Simulation summary

## Si3C (C2/m), +1.5% biaxial strain in the (001) plane
r²SCAN results
volume: 15.2 A^3/atom